First-principles data

We ran DD-r²SCAN on Al on Hf's site next to Ta on Hf's site in HfZrO4 in Pc (an ordered alloy, in its lowest form at each charge) (remark: not checked against measurements) and found that its relaxation volume of the defect with charge 0 is -6.4 Å3, its biaxial strain coefficient of the formation energy, (001) plane, tensile strain positive, charge state q = 0 is 104 meV/% and its formation energy change per unit tensile strain under [100] uniaxial stress, defect charge 0 is -12 meV/%.
When $\mathrm{F_{i}}$ in cubic La$_2$O$_3$ (chemical potentials referenced to the elemental phases) is calculated with DFT-HSE06 (remark: a lower state may be missing; the guest may have taken a host atom's site; not checked against measurements), the defect formation energy at the valence band maximum (q = +1) is -3.85 eV.
When HF(ads) on Si-terminated t-MoSi$_2$(112) (F precoverage = 9.7 nm⁻²) (1.24 nm² surface supercell) is calculated with RPBE//rev-vdW-DF2 (remark: the same calculation in rev-vdW-DF2 missed its lab check on clean surfaces; the surface itself rearranges; may include a further rebuilding of the surface), the binding energy to the surface (negative if bound) is -0.07 eV and the adsorption energy difference from the bare surface (positive if weaker) is 0.02 eV.
We ran transition-state theory on rev-vdW-DF2//r²SCAN+rVV10 on the etch step (*O)SiF3 + HF(g) + NH3(g) → *OH + NH3(g) + SiF4(g) (HF breaking the last Si-O back bond, with NH3 as the proton's relay; once the site has reacted with 2 HF) on F-terminated α-cristobalite SiO$_2$(101) (4.9 F nm⁻²) (1.63 nm² supercell) (remark: r2SCAN+rVV10 missed its lab check on barriers; a barrierless path may exist; a higher saddle may lie on the way; the products lie above the transition state; the saddle covers only a later part of the step) and found that its log10 of the barrier-crossing rate constant in s⁻¹ from the path's initial state at 25 °C is 6.6, its log10 of the barrier-crossing rate constant in s⁻¹ from the path's initial state at 250 °C is 9.3 and its log10 of the barrier-crossing rate constant in s⁻¹ from the path's initial state at 600 °C is 10.8.
We ran DD-RSH-CAM on $\mathrm{Rh_{Ga}}$ in Ga$_7$AlAs$_8$ in F$\bar{4}$3m, cubic (ordered-alloy cell, site 4a, As coordination number 4, mean interatomic distance to these As atoms 2.46 Å) and found that its distance between Rh and its nearest neighbor As in the +2 charge state is 2.34 angstrom, its distance of the Rh atom from the lattice site, charge +2 is 0.09 angstrom, its distance between Rh and its nearest neighbor As in the +1 charge state is 2.37 angstrom, its distance of the Rh atom from the lattice site, charge +1 is 0.02 angstrom, its distance between Rh and its nearest neighbor As in the 0 charge state is 2.35 angstrom and its distance of the Rh atom from the lattice site, charge 0 is 0.12 angstrom.
When randomly placed Zn atoms on Al sites in CuAl2 in I4/mcm (11.9 per 100 lattice sites, or 18% of the Al sites) is calculated with DFT-PBEsol, the typical nearest-neighbor distance d(Zn–Zn) is 2.99 angstrom, the typical distance d(Zn–Cu) to the closest Cu atom is 2.55 angstrom, the typical distance d(Zn–Al) to the closest Al atom is 2.68 angstrom, the typical nearest-neighbor distance d(Cu–Cu) is 2.37 angstrom, the typical distance d(Cu–Al) to the closest Al atom is 2.53 angstrom and the typical nearest-neighbor distance d(Al–Al) is 2.70 angstrom.
When polar orthorhombic (Pca21) ZrO2 with Ti on 12.5% of the cation sites ((111) film at -2% biaxial strain, one quasi-random Zr28Ti4O64 cell, uniform polarization reversal with the polar and spacer layers swapping roles) is calculated with DFT-r2SCAN (remark: the same calculation in r2SCAN+rVV10 missed its lab check; real films switch at far lower fields), the forward-switching intrinsic E$_c$, from the steepest gradient of the energy–polarization path is 6.1 MV/cm and the intrinsic switching field from the maximum slope of the energy path, backward is 6.0 MV/cm.
When an O atom (of a hydroxyl; neighbours Zn at 1.91 Å (which has 4 O), Zn at 2.01 Å (4 O), Zn at 2.09 Å (5 O); H at 0.993 Å; 0.99 Å from the defect) at interstitial H (charge +1; as a hydroxyl; nearest metals Ga at 2.3 Å, Zn at 2.4 Å, Zn at 2.4 Å, Ga at 2.7 Å and Zn at 2.7 Å) in amorphous 1:3:2 indium-gallium-zinc oxide is calculated with HSE06 on r²SCAN geometries (remark: such values missed their lab check; a learned potential made the glass; the sign means little, as η is near 1), the C_Q(¹⁷O) is 4.01 MHz and the electric-field-gradient (EFG) asymmetry η is 1.
We ran DFT-r2SCAN on a Hf atom (bonded to 4 O at 1.94 to 2.16 Å and 1 N at 2.02 Å; 2.0 Å from the defect's centre; 2.9 Å into the monoclinic HfO2(001) from the electrode's outer plane) at an O vacancy (2.0 Å into the monoclinic HfO2(001) from the electrode's outer plane) in a stack of TaN(001)/m-HfO$_2$(001)/TaN(001) stack (remark: one small model of the interface; the stack has a lower, rebuilt form; atoms move off their sites) and found that its topological (Bader) charge of Hf in the ground state is 2.54 e and its screening charge (electrons gained) on the core-hole atom in bands within roughly 1 eV of E$_F$ is 0.46.
When the removal of one surface atom as NH3(g) on AlN(10$\bar{1}$0) whose top Al and N atoms carry one NH$_2$ and one H respectively, after adsorbing 6.5 HF per nm² (surface unit cell of 0.93 nm²) is calculated with r²SCAN+rVV10 (remark: not checked against measurements; an upper bound), the E$_{rem}$, lowest value among the sites found, any ligands sourced from the surface is 0.41 eV.
We ran PBEsol on HSE06 geometries on an O vacancy (charge +2; 5.1 Å into the amorphous Al2O3 from the interface; nearest its centre are O at 1.5 Å, Al at 1.9 Å and Al at 2.1 Å) in a stack of all-amorphous HfO$_2$-on-Al$_2$O$_3$ stack (remark: atoms' shifts narrowly missed their lab check; one small model of the interface; includes a wider rearrangement of the stack) and found that its defect-induced Al 2p BE shift in the initial-state approximation (one atom, 2.6 Å from the defect center) is 1.48 eV, its initial-state O 1s core-level shift (CLS) in binding energy due to the defect for a single atom at 2.7 Å from its centre (lower in value of 2 inequivalent sites there) is 1.00 eV, its defect-induced O 1s core-level binding energy shift (initial-state approximation, single atom at 2.7 Å from the defect centre, higher-valued of 2 groups there) is 1.36 eV, its defect-induced O 1s BE shift in the initial-state approximation (one atom, 2.9 Å from the defect center) is 1.33 eV, its defect-induced Al 2p BE shift in the initial-state approximation (one atom, 2.9 Å from the defect center) is 1.50 eV and its defect-induced O 1s BE shift in the initial-state approximation (one atom, 3.1 Å from the defect center) is 1.12 eV.
We ran DFT-r2SCAN on regular Si-Si bond + O, near the SiO$_2$/Si$_{0.25}$Ge$_{0.75}$(001) interface (Si$_{0.25}$Ge$_{0.75}$ relaxed) (within Si$_{0.25}$Ge$_{0.75}$, 0.7 Å from interface no. 2) (remark: one site in one model; not checked against measurements) and found that its reaction energy ΔE of passivation by atom exchange with O$_2$ molecules, for a Fermi level in the middle of the Si$_{0.25}$Ge$_{0.75}$ band gap (ΔE < 0 if exothermic) is -4.28 eV and its passivation reaction energy (negative if exothermic) from H2O, releasing H2 (Fermi level at mid-gap of Si0.25Ge0.75) is -1.80 eV.
We ran RPBE-D3//r²SCAN+rVV10 on GeCl$_4$ adsorbed at the bare ($\bar{1}$11) face of monoclinic ZrO$_2$ (adsorbed without dissociation, 0.75/nm²) (remark: not checked against measurements; at best metastable, as a reacted form is lower in r2SCAN+rVV10) and found that its ΔE$_{ads}$ (negative means binding) is -1.15 eV.
We ran PBEsol on HSE06 geometries on Li on Ga's site next to Sc on Ga's site in wurtzite GaN in P63mc (charge 0, spin 1, about Cs symmetry, nucleus: Ga with 4 N at 1.93 to 1.94 Å, 1.94 Å from the atom with the most spin, mean of 2 alike) and found that its ⁶⁹Ga nuclear quadrupole coupling eQV_zz/h is 9.66 MHz and its N↑ − N↓ in the atom's Voronoi cell is -0.001 electrons.
We ran ωB97X-D3(BJ) on the gas-phase silylation Sc(Me-amd)3 + SiH4 → Sc(Me-amd)2(SiH3) + HMe-amd (HMe-amd: N,N'-dimethylacetamidine, Me-amd: N,N'-dimethylacetamidinate) and found that its entropy of reaction at 298 K and 1 bar is 79.0 J/(mol K) and its zero-point vibrational energy contribution to the heat of reaction is 8.7 kJ/mol.
We ran binary-encounter-Bethe (BEB) theory on G0W0 levels//ωB97X-D3(BJ) on gaseous ZnMe2(SMe2) (name: (dimethyl sulfide)dimethylzinc) (remark: not checked against measurements) and found that its total electron-impact ionization cross section Q$_{ion}$(70 eV) is 19.4 Å², its total electron-impact ionization cross section Q$_{ion}$(100 eV) is 19.0 Å², its total electron-impact ionization cross section Q$_{ion}$(200 eV) is 15.5 Å², its total electron-impact ionization cross section Q$_{ion}$(500 eV) is 9.49 Å² and its total electron-impact ionization cross section Q$_{ion}$(1000 eV) is 5.90 Å².
We ran DFT (LDA) on monolayer SiS (SnS type) (zero polar displacement, variable-cell relaxed) (remark: not checked against measurements; the gap closes away from the polar form, so it's sensitive to the k-mesh; the gap closes, so it's sensitive to the k-mesh) and found that its total-energy difference E − E(polar) is 164.96 meV per 4-atom cell.
We ran HSE06 (partly with r²SCAN force constants) + T-matrix and Boltzmann transport on $\mathrm{Zn_{i}}$ in B3 AlP (defects of charge +2, ignoring scattering from mobile carriers) (remark: the same calculation in r2SCAN missed its lab check on dopants that give free carriers; the defect's scattering is probably a little low) and found that its κ$_{ph}$ (T = 300 K, n$_{def}$ = 1 × 10¹⁷ cm⁻³) is 105 W/m·K, its lattice component of the thermal conductivity at 300 K with 1 × 10¹⁸ defects per cm³ is 103 W/m·K, its κ$_L$ at 300 K with 1 × 10¹⁹ defects/cm³ is 85.3 W/m·K, its κ$_L$ at 300 K with 1 × 10²⁰ defects/cm³ is 43.6 W/m·K and its lattice part of the thermal conductivity at 300 K with 1 × 10²¹ defects per cm³ is 16.1 W/m·K.
When C on O's site next to Y on Al's site in alpha-Al2O3 in R-3c (charge +3, C1 symmetry, local vibrational mode: the 2nd highest of 2, mainly a stretch of O-C) is calculated with DFT-r2SCAN (remark: its lab check passed, but had no case like this), the harmonic vibrational frequency shift on substituting ¹³C for the defect's ¹²C is -19.6 1/cm and the change in harmonic vibrational frequency on ¹⁸O labelling of one ¹⁶O lying 1.44 Å from the C of the defect is -11.0 1/cm.
We ran PBEsol on r²SCAN geometries on $\mathrm{Sb_{O}}$ in IrO$_2$ in P4$_2$/mnm, tetragonal (chemical potentials bounded by the elemental phases or spontaneous vacancy formation, competing compounds not considered) (remark: not checked against measurements) and found that its heat of solution of bulk antimony at the Ir-rich limit is 6.08 eV and its heat of solution of bulk antimony at the O-rich limit is 7.40 eV.
When $\mathrm{Rh_{Mo}}$ in rhombohedral MoS$_2$ is calculated with DD-RSH-CAM, the full width at half maximum of the emission band at 300 K for electron capture at charge 0 is 0.18 eV.
When an SnS-type monolayer of SiGeTe$_2$ (Si and Te above, Ge and Te below) (with no polar displacement, on the polar form's lattice) is calculated with DFT (LDA) (remark: not checked against measurements; the gap closes, so it's sensitive to the k-mesh), the total-energy difference E − E(polar) is 27.49 meV per 4-atom cell.
When gaseous Ti(iPr)(OMe)3 (name: isopropyltrimethoxotitanium) is calculated with G0W0@ωB97X-D3(BJ)//ωB97X-D3(BJ) (remark: not checked against measurements), the binding energy of occupied level 13, counted from the highest, with levels of like energy grouped is 15.4 eV, the binding energy of occupied level 14, counted from the highest, with levels of like energy grouped is 15.5 eV, the binding energy of occupied level 15, counted from the highest, with levels of like energy grouped is 18.4 eV, the binding energy of occupied level 16, counted from the highest, with levels of like energy grouped is 21.8 eV, the binding energy of occupied level 17, counted from the highest, with levels of like energy grouped is 21.9 eV and the binding energy of occupied level 18, counted from the highest, with levels of like energy grouped is 24.0 eV.
We ran r²SCAN+rVV10 on an unsupported ($\bar{1}$11) nanosheet comprising 6 cationic layers of m-ZrO$_2$ (P21/c) (clean surfaces, 2 Sm substituting for Zr and 1 O vacancy per 44 Å² cell, dopants in the subsurface (second) cation layer) (remark: not checked against measurements; includes a move of the O vacancy to the surface; the k-mesh can miss a band edge; 4f levels left out) and found that its ionisation energy at the face closer to the dopants is 6.58 eV, its ionization energy I of the face farther from the dopants is 6.84 eV, its electron affinity (E$_{vac}$ − E$_C$), near-dopant face is 2.56 eV, its electron affinity of the far surface is 2.81 eV and its calculated electronic band gap (counting any surface states) is 4.03 eV.
When the breaking of the Si-N bond by F⁻(aq) in silicon nitride modeled as the cluster SiF$_3$-NHSiF$_3$ (3 extra explicit H2O, [etchant] = 1 M, associative pathway) is calculated with ωB97M-V/SMD//B3LYP-D4 (remark: this method missed its lab check), the E$_{el}$(TS1, Si-F formation) − E$_{el}$(separated reactants) is -40.3 kJ/mol, the electronic energy of adduct IM1 with respect to the separated reactants is -128.8 kJ/mol, the electronic energy of TS2 (Si–O bond formation) relative to separated reactants is -109.5 kJ/mol, the E$_{el}$(INT2, adduct) − E$_{el}$(separated reactants) is -124.2 kJ/mol, the ΔE$_{el}$ for separated reactants → TS3 (3 H transferred) is -75.4 kJ/mol and the electronic energy of the third intermediate (an adduct) with respect to the isolated reactants is -134.7 kJ/mol.
We ran detailed balance with unit sticking on r²SCAN+rVV10//rev-vdW-DF2 on SiCl3CH2CHCH2 adsorbed on Ni/Si-terminated NiSi(010) (axes b < a < c) (remark: the same calculation in rev-vdW-DF2 missed its lab check on binding energies) and found that its log10 k$_{des}$ (s⁻¹) at 200 °C is -6.5, its log10 k$_{des}$ (s⁻¹) at 300 °C is -2.0 and its log10 k$_{des}$ (s⁻¹) at 400 °C is 1.1.
We ran G0W0@ωB97X-D3(BJ)//ωB97X-D3(BJ) on gaseous GaMe(NH2) (name: amido(methyl)gallium) (remark: not checked against measurements) and found that its binding energy of occupied level 1, counted from the highest, with levels of like energy grouped is 7.5 eV, its binding energy of occupied level 2, counted from the highest, with levels of like energy grouped is 9.6 eV, its binding energy of occupied level 3, counted from the highest, with levels of like energy grouped is 10.7 eV, its binding energy of occupied level 4, counted from the highest, with levels of like energy grouped is 11.4 eV, its binding energy of occupied level 5, counted from the highest, with levels of like energy grouped is 14.1 eV and its binding energy of occupied level 6, counted from the highest, with levels of like energy grouped is 14.5 eV.
We ran HSE06 ΔSCF on r²SCAN geometries on $\mathrm{Cl_{S}}$ in sphalerite (ZnS) (charge +1, atom: Zn with 3 S at 2.28 to 2.29 Å and 1 Cl at 2.57 Å, 2.6 Å from the defect) (remark: such values missed their lab check, which had only other elements) and found that its E$_B$(Zn 2p) − E$_B$(Zn 2p, perfect crystal) is 0.81 eV.
We ran r²SCAN with semicore states on a Ga atom (bonded to 4 O at 1.83 to 1.89 Å) (the higher in coupling of 2 such) in non-crystalline Ga-Zn oxide of metal composition Ga:Zn = 1:2 (melt-quench model no. 5, without defects) (remark: such values missed their lab check; a learned potential made the glass) and found that its ⁷¹Ga C_Q is 15.4 MHz.
When the gas-phase silylation reaction ZrF$_4$ + SiH$_2$Cl$_2$ → Zr(SiHCl$_2$)F$_3$ + HF is calculated with ωB97X-D3(BJ) (remark: an atom bridges the metal and another atom in the product), the entropy of reaction at 298 K and 1 bar is 3.5 J/(mol K) and the zero-point vibrational energy contribution to the heat of reaction is -2.3 kJ/mol.
We ran HSE06-D3(BJ)//r²SCAN+rVV10 on the etch step (*Ge)2(*GeH)Ge(OH) + H2O(g) + H2O(g) → (*Ge)2Ge(OH)2 + *GeH2 + H2O(g) (H2O breaking the Ge-Ge dimer bond, with a second H2O as the proton's relay) on Ge(100)-(2×1) surface with one OH and one H per dimer (all OH on the same side of the dimer row) (the Ge whose 2.51 Å bond is severed, initially bonded to O (1.80 Å) and Ge (2.44, 2.45, 2.51 Å), simulation cell of 1.28 nm²) (remark: r2SCAN+rVV10 missed its lab check on barriers; a higher saddle may lie on the way; the saddle covers only part of the step) and found that its barrier height ΔE‡ above the adsorbed pre-reaction complex is 1.51 eV, its E(TS) − E(separated reactants) is 0.18 eV and its ΔE‡_rev (adsorbed products → TS) is 0.75 eV.
We ran optB88-vdW on rev-vdW-DF2 geometries on an ordered monolayer of the sulfonic acid C10H5F17O3S (R-SO3H → RSO3* + ½ H2, R = 1H,1H,2H,2H-perfluorodecyl) on bare Cu(100) (3.16 molecules per nm², 1 per cell) (remark: not checked against measurements; noisy by about 0.05 eV) and found that its surface work function prior to functionalisation is 4.85 eV.